zinc-blende GeSi (space group F-43m), Cr on Ge's site by r²SCAN => closest chromium–silicon distance, charge state 0 2.40 Å, Cr displacement from the ideal lattice site, charge state 0 0.15 Å, closest chromium–silicon distance, charge state -1 2.38 Å, Cr displacement from the ideal lattice site, charge state -1 0.09 Å